formula	symmetry	functional	remark	net magnetic moment [μB/atom]
monoclinic MnTeO<sub>4</sub>	P2/c	r²SCAN+U	-	0.00
monoclinic Li<sub>5</sub>ScO<sub>4</sub>	P2/m	DFT (r2SCAN)	-	0.00
rhombohedral InGaAsP	R3m	HSE06+D3	-	0.00
rhombohedral NbMo<sub>6</sub>	R-3m	DFT (r2SCAN)	-	0.00
tetragonal SrCo<sub>2</sub>Ge<sub>2</sub>	I4/mmm	DFT (LDA)	-	0.00
tetragonal SrMg<sub>14</sub>ZnO<sub>16</sub>	P4/mmm	hybrid DFT (HSE06)	-	0.00
trigonal Fe<sub>2</sub>Zn	P-3m1	DFT (r2SCAN)	-	1.59
Ba2La2Cu2Ti2O11	P4/mmm	DFT (r2SCAN)	-	0.00
monoclinic Ca<sub>2</sub>P<sub>6</sub>O<sub>17</sub>	P2<sub>1</sub>	DFT (r2SCAN)	-	0.00
orthorhombic HgCdPCl	Pmma	r²SCAN+rVV10	-	0.00
triclinic K<sub>5</sub>NaNi<sub>5</sub>(P<sub>2</sub>O<sub>7</sub>)<sub>4</sub>	P1	r²SCAN+U	the magnetic order is undecided	0.04
tetragonal CaNi<sub>2</sub>GeAs	I4mm	DFT (r2SCAN)	-	0.00
cubic Hg<sub>4</sub>TeSe<sub>3</sub>	P-43m	r²SCAN+rVV10	-	0.00
NaPrPb	P63/mmc	DFT (r2SCAN)	4f moments left out	0.00
cubic LiCa<sub>4</sub>In<sub>3</sub>	Im-3m	DFT (r2SCAN)	-	0.00
tetragonal Ni<sub>4</sub>CuAl<sub>3</sub>	P4/mmm	DFT (r2SCAN)	-	0.00
LiPN2	I-42d	DFT (r2SCAN)	-	0.00
monoclinic ScTi<sub>2</sub>N<sub>2</sub>	C2/m	DFT (r2SCAN)	-	0.00
K5AuI4	I4/mmm	r²SCAN+rVV10	-	0.00
orthorhombic YCu<sub>2</sub>Sb<sub>2</sub>	Cmcm	r²SCAN+rVV10	-	0.00
tetragonal MnTa<sub>2</sub>O<sub>6</sub> (manganese tantalate)	P4<sub>2</sub>/mnm	DFT (r2SCAN)	-	0.00
hexagonal Hf<sub>2</sub>TaB<sub>6</sub>	P6/mmm	DFT (r2SCAN)	-	0.00
trigonal Sb<sub>3</sub>TeS<sub>2</sub>	P-3m1	r²SCAN+rVV10	-	0.00
hexagonal Pb(SeH)I	P6<sub>3</sub>mc	r²SCAN+rVV10	-	0.00
orthorhombic Sr<sub>3</sub>Cu<sub>2</sub>Sn<sub>7</sub>	Cmmm	DFT (r2SCAN)	-	0.00
stannite CuZn<sub>2</sub>InS<sub>4</sub>	I-42m	hybrid DFT (HSE06)	-	0.00
ZrHg	P4/mmm	DFT (r2SCAN)	the magnetic order is undecided	0.00
CaAlSiO4F	C2/c	r²SCAN0	-	0.00
monoclinic YVO<sub>2</sub>(SeO<sub>3</sub>)<sub>2</sub>	P2<sub>1</sub>/c	DFT (r2SCAN)	-	0.00
GeNb2O6	C2/c	r²SCAN+rVV10	-	0.00
monoclinic Cs<sub>2</sub>Na<sub>2</sub>IrO<sub>4</sub>	C2/m	DFT (r2SCAN)	-	0.00
tetragonal LiMg<sub>2</sub>InTe<sub>4</sub>	I-42m	r²SCAN+rVV10	-	0.00